When Cr₂Sc₂C₃ [C2/m] is calculated with DFT-r2SCAN, the ⟨ε2^inter⟩ (800–2500 nm) is 31.
When Mg₄Ca₃ [P6₃/m] is calculated with DFT-r2SCAN, the density of states at the Fermi energy is 0.76 per eV per atom.
When AgPdAsO6 [P-31c] is calculated with r²SCAN shifted to the HSE06 gap, the calculated energy difference ΔE (absorption onset minus band gap) is 0.00 eV, the absorption threshold for vertical transitions at α = 10 μm⁻¹ is 1.14 eV, the α at 589 nm (direct transitions only) is 64 per μm and the photovoltaic efficiency limit of a 0.5 μm film from direct optical transitions is 33.2 %.
When Ti5VMn4 [P4/mmm] is calculated with DFT-r2SCAN, the position of the reflectivity dip is 480 nm and the reflectance at the local minimum of the reflection spectrum is 44 %.
We ran DFT-r2SCAN on Pd₄Ca₃Si₂ [C2/m] and found that its 450 nm reflectance is 47 %, its 550 nm reflectance is 54 %, its 633 nm reflectance is 65 % and its 650 nm reflectance is 66 %.
We ran r²SCAN+rVV10 on Al₂Ce₃I₂ [C2/m] and found that its product of resistivity and electron mean free path along the least favourable axis is 205 ×10⁻¹⁶ Ω m² and its current spin polarization is -37 %.
When KPdCl3 [C2/m] is calculated with r²SCAN+rVV10 shifted to the HSE06 gap, the absorption threshold for vertical transitions at α = 1 μm⁻¹ is 3.47 eV, the calculated energy difference ΔE (absorption onset minus band gap) is 0.41 eV, the absorption threshold for vertical transitions at α = 10 μm⁻¹ is 4.35 eV, the α at 589 nm (direct transitions only) is 0.00 per μm and the photovoltaic efficiency limit of a 0.5 μm film from direct optical transitions is 1.6 %.
When Al₅ZrY₄ [P4/mmm] is calculated with DFT-r2SCAN, the average Bader charge of Y is 1.34 e, the average Bader charge of Zr is 0.75 e and the average Bader charge of Al is -1.22 e.
When ZrIrCuAl [F-43m] is calculated with DFT-r2SCAN, the N(EF) including spin-orbit coupling is 0.69 per eV per atom and the cohesive energy with SOC is 5.55 eV per atom.
We ran r²SCAN+rVV10 on NbRbI₆ [C2/c] and found that its average Bader charge of Rb is 0.86 e, its average Bader charge of Nb is 1.79 e and its average Bader charge of I is -0.44 e.
When GdSb₂O₄Cl [P4/mmm] is calculated with DFT-r2SCAN, the Sb–O nearest-neighbor distance is 2.16 Å, the Gd–O nearest-neighbor distance is 2.38 Å and the Sb–Cl nearest-neighbor distance is 3.32 Å.
When SrLiSb [Pnma] is calculated with r²SCAN+rVV10, the electron effective mass mn* (density of states) is 0.62 m_e, the effective conduction band density of states (300 K) is 1.2e+19 cm^-3, the splitting between the lowest and second-lowest conduction bands is 0.46 eV, the hole effective mass is 0.35 m_e, the density of states effective mass of holes is 0.42 m_e and the valence-band effective DOS at 300 K is 6.8e+18 cm^-3.
When PdNi₃Zr₂HfAs₄ [Pm] is calculated with DFT-r2SCAN, the Hf 5d orbital occupancy per atom is 3.1, the hafnium 5d band centre (filled states only, Fermi level at zero) is -3.23 eV, the Zr 4d orbital occupancy per atom is 3.2, the zirconium 4d band centre (filled states only, Fermi level at zero) is -3.00 eV, the Ni 3d orbital occupancy per atom is 8.9 and the nickel 3d band centre (filled states only, Fermi level at zero) is -2.17 eV.
When Ba3La3Ti4NbO18 [R3m] is calculated with DFT-r2SCAN, the E_f is -3.45 eV per atom.
We ran DFT-r2SCAN on BiZnMg₁₄ [P6̄m2] and found that its atomic volume is 22.3 Å³ per atom.
We ran DFT-r2SCAN on YCuZn [C2/m] and found that its Y 4d orbital occupancy per atom is 2.5, its yttrium 4d band centre (filled states only, Fermi level at zero) is -2.08 eV, its Cu 3d orbital occupancy per atom is 9.7, its copper 3d band centre (filled states only, Fermi level at zero) is -3.22 eV, its Zn 3d orbital occupancy per atom is 9.9 and its zinc 3d band centre (filled states only, Fermi level at zero) is -7.32 eV.
We ran DFT-r2SCAN on In₄Ag₄Ca [I4/m] and found that its density of states at the Fermi energy is 0.31 per eV per atom.
We ran DFT-r2SCAN on Au₄Cu₂Ni [I4/mmm] and found that its real permittivity ε′ at 633 nm is -7.8 and its imaginary part of the relative permittivity at 633 nm is 19.
When K4Ru2H7P4O18 [P21/c] is calculated with DFT-r2SCAN, the calculated direct band gap is 0.52 eV.
We ran DFT-r2SCAN on Li₂₀Si₃P₃S₂₃Cl [Pm] and found that its ΔE_hull is 50 meV atom⁻¹, its cohesion energy is 3.68 eV per atom and its ρ_calc is 1.85 g/cm³.
We ran r²SCAN+U on vanadium dioxide [P1] and found that its VBM offset between the two spin channels is 1.77 eV and its width of the fully spin-polarized energy window above the CBM is 0.93 eV.
When SnSbS₂Br [P2₁/m] is calculated with r²SCAN+rVV10, the atomic volume is 30.2 Å³ per atom.
When PbGeS₃ [P2₁/c] is calculated with r²SCAN+rVV10, the density of states effective mass of holes is 1.7 m_e, the valence-band effective DOS at 300 K is 5.7e+19 cm^-3 and the energy separation between the two highest valence bands is 0.04 eV.
We ran DFT-r2SCAN on AlGa₃PtNi₃ [R3] and found that its product of resistivity and electron mean free path along the least favourable axis is 22.9 ×10⁻¹⁶ Ω m².
We ran DFT-r2SCAN on BaPd2Ga5 [Immm] and found that its atomic volume is 19.8 Å³ per atom.
We ran DFT-r2SCAN on sodium yttrium oxide [C2/c] and found that its single-crystal elastic constant C11 is 202 GPa, its single-crystal elastic constant C12 is 74.2 GPa, its single-crystal elastic constant C13 is 68.1 GPa, its single-crystal elastic constant C22 is 238 GPa, its single-crystal elastic constant C23 is 58.6 GPa and its single-crystal elastic constant C33 is 124 GPa.
When Pd2InAl [P21] is calculated with DFT-r2SCAN, the interband part of Im ε(ω) at a photon energy of 3 eV is 11 and the interband part of Im ε(ω) at a photon energy of 5 eV is 5.9.
We ran r²SCAN+rVV10 on RbCsSiTeS₂ [C2/m] and found that its electron effective mass mn* (density of states) is 1.2 m_e, its effective conduction band density of states (300 K) is 3.2e+19 cm^-3, its splitting between the lowest and second-lowest conduction bands is 0.46 eV, its hole effective mass is 1.1 m_e, its density of states effective mass of holes is 1.2 m_e and its valence-band effective DOS at 300 K is 3.1e+19 cm^-3.
We ran DFT-r2SCAN on CsCl-type rhodium aluminide and found that its ħω_p (intraband, unscreened) is 4.98 eV, its lowest plasmon excitation energy is 19.94 eV, its opaque-surface solar absorptance α_sol is 48 %, its luminous transmittance of a 10 nm thick film is 33 % and its ⟨ε2^inter⟩ (800–2500 nm) is 19.
We ran r²SCAN+U on K6Cu2O5 [C2/m] and found that its net magnetic moment μ is 0.00 μ_B/atom.
We ran DFT-r2SCAN on AlAg₃Sc₄ [P4/mmm] and found that its atomic volume is 19.8 Å³ per atom.
When Zr5NbRh4 [P4/mmm] is calculated with DFT-r2SCAN, the Zr 4d orbital occupancy per atom is 2.9, the zirconium 4d band centre (filled states only, Fermi level at zero) is -2.61 eV, the Nb 4d orbital occupancy per atom is 4.4, the niobium 4d band centre (filled states only, Fermi level at zero) is -1.47 eV, the Rh 4d orbital occupancy per atom is 8.3 and the rhodium 4d band centre (filled states only, Fermi level at zero) is -3.20 eV.